Simulation summary

crystal  space group  case  functional  result  lab value
ZrNbFe₂Co₂AlSn  P4̄m2  double counting: fixed, bands: r2scan, kelvin: 600  r2SCAN+DMFT at 600 K with a fixed double counting, paramagnetic  band gap of the paramagnetic state from DMFT 0.0 eV; maximum single-axis long-lived local moment of the paramagnetic phase from DMFT 0.64 μ_B; largest equal-time local moment along one axis in DMFT 1.74 μ_B  -
YCo₂Cu₃  Pmma  double counting: fixed, bands: r2scan, kelvin: 600  r2SCAN+DMFT at 600 K with a fixed double counting, paramagnetic  band gap of the paramagnetic state from DMFT 0.0 eV; maximum single-axis long-lived local moment of the paramagnetic phase from DMFT 0.55 μ_B; largest equal-time local moment along one axis in DMFT 1.45 μ_B  -
MoMn₃Al₂C₂  P3m1  double counting: fixed, bands: r2scan, kelvin: 600  r2SCAN+DMFT at 600 K with a fixed double counting, paramagnetic  band gap of the paramagnetic state from DMFT 0.0 eV; maximum single-axis long-lived local moment of the paramagnetic phase from DMFT 1.56 μ_B; largest equal-time local moment along one axis in DMFT 2.39 μ_B  -
MnFe₅  P6₃mc  double counting: fixed, bands: r2scan, kelvin: 600  r2SCAN+DMFT at 600 K with a fixed double counting, paramagnetic  band gap of the paramagnetic state from DMFT 0.0 eV; maximum single-axis long-lived local moment of the paramagnetic phase from DMFT 3.40 μ_B; largest equal-time local moment along one axis in DMFT 3.61 μ_B  -
Fe₁₃Sn₃  Pm3̄m  double counting: fixed, bands: r2scan, kelvin: 600  r2SCAN+DMFT at 600 K with a fixed double counting, paramagnetic  band gap of the paramagnetic state from DMFT 0.0 eV; maximum single-axis long-lived local moment of the paramagnetic phase from DMFT 2.52 μ_B; largest equal-time local moment along one axis in DMFT 2.71 μ_B  -
LaCo₂Cu₃  P6/mmm  double counting: fixed, bands: pbesol, kelvin: 600  PBEsol+DMFT at 600 K with a fixed double counting, paramagnetic  band gap of the paramagnetic state from DMFT 0.0 eV; DMFT mass enhancement 2.39; electronic specific heat coefficient γ per formula unit from dynamical mean-field theory 74.1 mJ/(mol K²); maximum single-axis long-lived local moment of the paramagnetic phase from DMFT 0.80 μ_B; largest equal-time local moment along one axis in DMFT 1.59 μ_B  -
Ti₃CrRu₈GaGe₃  Pm3̄m  double counting: fixed, bands: r2scan, kelvin: 600  r2SCAN+DMFT at 600 K with a fixed double counting, paramagnetic  band gap of the paramagnetic state from DMFT 0.0 eV; maximum single-axis long-lived local moment of the paramagnetic phase from DMFT 1.92 μ_B  -
LuFe₄Si₂  Pnnm  double counting: fixed, bands: r2scan, kelvin: 600  r2SCAN+DMFT at 600 K with a fixed double counting, paramagnetic  band gap of the paramagnetic state from DMFT 0.0 eV; maximum single-axis long-lived local moment of the paramagnetic phase from DMFT 1.08 μ_B; largest equal-time local moment along one axis in DMFT 2.01 μ_B  -
MgCoNi  Imma  double counting: fixed, bands: r2scan, kelvin: 600  r2SCAN+DMFT at 600 K with a fixed double counting, paramagnetic  band gap of the paramagnetic state from DMFT 0.0 eV; maximum single-axis long-lived local moment of the paramagnetic phase from DMFT 0.52 μ_B; largest equal-time local moment along one axis in DMFT 1.45 μ_B  -
VSi₂P₄  R3m  double counting: fixed, bands: pbesol, kelvin: 600  PBEsol+DMFT at 600 K with a fixed double counting, paramagnetic  band gap of the paramagnetic state from DMFT 0.0 eV; DMFT mass enhancement 1.66; electronic specific heat coefficient γ per formula unit from dynamical mean-field theory 14.2 mJ/(mol K²); maximum single-axis long-lived local moment of the paramagnetic phase from DMFT 0.58 μ_B; largest equal-time local moment along one axis in DMFT 1.86 μ_B  -
Ca₂HfCrC₂N₂  P6₃/mmc  u: 5.5, j: 0.64, double counting: fixed, bands: r2scan, kelvin: 600  r2SCAN+DMFT at 600 K with U = 5.5 eV, J = 0.64 eV and a fixed double counting, paramagnetic  band gap of the paramagnetic state from DMFT 0.0 eV; maximum single-axis long-lived local moment of the paramagnetic phase from DMFT 0.61 μ_B; largest equal-time local moment along one axis in DMFT 1.94 μ_B  -
La2Mo2O7  Fd-3m  j: 0.2, double counting: following, bands: r2scan, kelvin: 600  r2SCAN+DMFT at 600 K with J = 0.2 eV, paramagnetic  band gap of the paramagnetic state from DMFT 0.0 eV; maximum single-axis long-lived local moment of the paramagnetic phase from DMFT 1.35 μ_B; largest equal-time local moment along one axis in DMFT 1.89 μ_B  -
HfNbFe₄Sn₂  P4/mmm  double counting: fixed, bands: pbesol, kelvin: 600  PBEsol+DMFT at 600 K with a fixed double counting, paramagnetic  band gap of the paramagnetic state from DMFT 0.0 eV; DMFT mass enhancement 2.20; electronic specific heat coefficient γ per formula unit from dynamical mean-field theory 51.0 mJ/(mol K²); maximum single-axis long-lived local moment of the paramagnetic phase from DMFT 0.70 μ_B; largest equal-time local moment along one axis in DMFT 1.82 μ_B  -
CaFe₃  P4mm  -  PBEsol+DMFT at 600 K with a fixed double counting, paramagnetic  band gap of the paramagnetic state from DMFT 0.0 eV; largest equal-time local moment along one axis in DMFT 2.56 μ_B; maximum single-axis long-lived local moment of the paramagnetic phase from DMFT 2.19 μ_B  -
Ti₃CrO  Pm3̄m  j: 0.55, double counting: fixed, bands: pbesol, kelvin: 600  PBEsol+DMFT at 600 K with J = 0.55 eV and a fixed double counting, paramagnetic  band gap of the paramagnetic state from DMFT 0.0 eV; DMFT mass enhancement 1.84; electronic specific heat coefficient γ per formula unit from dynamical mean-field theory 33.2 mJ/(mol K²); maximum single-axis long-lived local moment of the paramagnetic phase from DMFT 1.46 μ_B; largest equal-time local moment along one axis in DMFT 2.51 μ_B  -
LuCrCoSi₂  P4/nmm  j: 0.72, double counting: fixed, bands: pbesol, kelvin: 600  PBEsol+DMFT at 600 K with J = 0.72 eV and a fixed double counting, paramagnetic  band gap of the paramagnetic state from DMFT 0.0 eV; DMFT mass enhancement 3.15; electronic specific heat coefficient γ per formula unit from dynamical mean-field theory 37.8 mJ/(mol K²); maximum single-axis long-lived local moment of the paramagnetic phase from DMFT 1.77 μ_B; largest equal-time local moment along one axis in DMFT 2.65 μ_B  -
Pb₃Ni₃O₁₁  Pn3̄  double counting: following, bands: pbesol, kelvin: 600  PBEsol+DMFT at 600 K, paramagnetic  band gap of the paramagnetic state from DMFT 0.0 eV; DMFT mass enhancement 1.05; electronic specific heat coefficient γ per formula unit from dynamical mean-field theory 11.4 mJ/(mol K²); maximum single-axis long-lived local moment of the paramagnetic phase from DMFT 0.00 μ_B; largest equal-time local moment along one axis in DMFT 1.21 μ_B  -
Li₁₅PdTe₈  F4̄3m  u: 2.0, j: 0.7, double counting: fixed, bands: r2scan, kelvin: 600  r2SCAN+DMFT at 600 K with U = 2 eV, J = 0.7 eV and a fixed double counting, paramagnetic  band gap of the paramagnetic state from DMFT 0.0 eV; maximum single-axis long-lived local moment of the paramagnetic phase from DMFT 0.40 μ_B; largest equal-time local moment along one axis in DMFT 0.78 μ_B  -
Ni₂Pd₂H  P4/mmm  double counting: fixed, kelvin: 600  PBEsol+DMFT at 600 K with a fixed double counting, paramagnetic  band gap of the paramagnetic state from DMFT 0.0 eV; DMFT mass enhancement 3.10; electronic specific heat coefficient γ per formula unit from dynamical mean-field theory 72.0 mJ/(mol K²); maximum single-axis long-lived local moment of the paramagnetic phase from DMFT 0.60 μ_B; largest equal-time local moment along one axis in DMFT 1.07 μ_B  -
LaCoGa₆  P4/mmm  double counting: fixed, bands: r2scan, kelvin: 600  r2SCAN+DMFT at 600 K with a fixed double counting, paramagnetic  band gap of the paramagnetic state from DMFT 0.0 eV; DMFT mass enhancement 1.13; electronic specific heat coefficient γ per formula unit from dynamical mean-field theory 6.8 mJ/(mol K²); maximum single-axis long-lived local moment of the paramagnetic phase from DMFT 0.11 μ_B; largest equal-time local moment along one axis in DMFT 1.34 μ_B  -
NiPd₁₁Tl₄H₃  Pmmm  -  r2SCAN+DMFT at 600 K with a fixed double counting, paramagnetic  band gap of the paramagnetic state from DMFT 0.0 eV; DMFT mass enhancement 1.27; electronic specific heat coefficient γ per formula unit from dynamical mean-field theory 9.3 mJ/(mol K²); largest equal-time local moment along one axis in DMFT 0.97 μ_B; maximum single-axis long-lived local moment of the paramagnetic phase from DMFT 0.24 μ_B  -
TiW8Mn  R-3m  double counting: fixed, bands: r2scan, kelvin: 600  r2SCAN+DMFT at 600 K with a fixed double counting, paramagnetic  band gap of the paramagnetic state from DMFT 0.0 eV; DMFT mass enhancement 1.15; maximum single-axis long-lived local moment of the paramagnetic phase from DMFT 0.43 μ_B  -
Ti3Mn4Al  Im-3m  double counting: fixed, bands: pbesol, kelvin: 600  PBEsol+DMFT at 600 K with a fixed double counting, paramagnetic  band gap of the paramagnetic state from DMFT 0.0 eV; DMFT mass enhancement 2.22; electronic specific heat coefficient γ per formula unit from dynamical mean-field theory 69.4 mJ/(mol K²); maximum single-axis long-lived local moment of the paramagnetic phase from DMFT 1.05 μ_B; largest equal-time local moment along one axis in DMFT 2.20 μ_B  -
Mn₃AlC  Pm3̄m  j: 0.66, double counting: fixed, bands: r2scan, kelvin: 600  r2SCAN+DMFT at 600 K with J = 0.66 eV and a fixed double counting, paramagnetic  band gap of the paramagnetic state from DMFT 0.0 eV; largest equal-time local moment along one axis in DMFT 2.27 μ_B  -
B2 cobalt aluminide  -  double counting: fixed, bands: r2scan, kelvin: 600  r2SCAN+DMFT at 600 K with a fixed double counting, paramagnetic  band gap of the paramagnetic state from DMFT 0.0 eV; DMFT mass enhancement 1.40; electronic specific heat coefficient γ per formula unit from dynamical mean-field theory 1.8 mJ/(mol K²); maximum single-axis long-lived local moment of the paramagnetic phase from DMFT 0.10 μ_B; largest equal-time local moment along one axis in DMFT 1.28 μ_B  CoAl (Pm-3m): band gap = 0 eV (metallic, no gap)
ZnVN2  I-42d  double counting: fixed, bands: pbesol, kelvin: 600  PBEsol+DMFT at 600 K with a fixed double counting, paramagnetic  band gap of the paramagnetic state from DMFT 0.0 eV; DMFT mass enhancement 1.64; electronic specific heat coefficient γ per formula unit from dynamical mean-field theory 19.3 mJ/(mol K²); maximum single-axis long-lived local moment of the paramagnetic phase from DMFT 0.59 μ_B; largest equal-time local moment along one axis in DMFT 1.71 μ_B  -
Ni₂Cu  P3̄m1  double counting: fixed, kelvin: 600  PBEsol+DMFT at 600 K with a fixed double counting, paramagnetic  band gap of the paramagnetic state from DMFT 0.0 eV; DMFT mass enhancement 1.90; electronic specific heat coefficient γ per formula unit from dynamical mean-field theory 36.1 mJ/(mol K²); maximum single-axis long-lived local moment of the paramagnetic phase from DMFT 0.30 μ_B; largest equal-time local moment along one axis in DMFT 1.02 μ_B  -
ZrMoMn  Imma  double counting: fixed, kelvin: 600  PBEsol+DMFT at 600 K with a fixed double counting, paramagnetic  band gap of the paramagnetic state from DMFT 0.0 eV; DMFT mass enhancement 2.00; electronic specific heat coefficient γ per formula unit from dynamical mean-field theory 19.1 mJ/(mol K²); long-time local moment from DMFT 1.20 μ_B; instantaneous on-site magnetic moment m_inst (DMFT) 2.42 μ_B  -
Sr₂Ru₃O₉  I23  j: 0.31, double counting: following, bands: pbesol, kelvin: 600  PBEsol+DMFT at 600 K with J = 0.31 eV, paramagnetic  band gap of the paramagnetic state from DMFT 0.0 eV; DMFT mass enhancement 1.41; electronic specific heat coefficient γ per formula unit from dynamical mean-field theory 28.2 mJ/(mol K²); maximum single-axis long-lived local moment of the paramagnetic phase from DMFT 0.39 μ_B; largest equal-time local moment along one axis in DMFT 1.61 μ_B  -
Rb₂Na₂InTi₄SbTe₈  Cm  double counting: fixed, kelvin: 600  PBEsol+DMFT at 600 K with a fixed double counting, paramagnetic  band gap of the paramagnetic state from DMFT 0.0 eV; DMFT mass enhancement 2.30; electronic specific heat coefficient γ per formula unit from dynamical mean-field theory 168.7 mJ/(mol K²); maximum single-axis long-lived local moment of the paramagnetic phase from DMFT 1.00 μ_B; largest equal-time local moment along one axis in DMFT 1.71 μ_B  -
FeNiAl₂  Fm3̄m  double counting: fixed, kelvin: 600  PBEsol+DMFT at 600 K with a fixed double counting, paramagnetic  band gap of the paramagnetic state from DMFT 0.0 eV; DMFT mass enhancement 1.80; electronic specific heat coefficient γ per formula unit from dynamical mean-field theory 10.7 mJ/(mol K²); maximum single-axis long-lived local moment of the paramagnetic phase from DMFT 0.50 μ_B; largest equal-time local moment along one axis in DMFT 1.68 μ_B  -
D019 Co₃Pt  -  double counting: fixed, kelvin: 600  PBEsol+DMFT at 600 K with a fixed double counting, paramagnetic  band gap of the paramagnetic state from DMFT 0.0 eV; DMFT mass enhancement 2.30; electronic specific heat coefficient γ per formula unit from dynamical mean-field theory 75.3 mJ/(mol K²); maximum single-axis long-lived local moment of the paramagnetic phase from DMFT 1.00 μ_B; largest equal-time local moment along one axis in DMFT 1.69 μ_B  -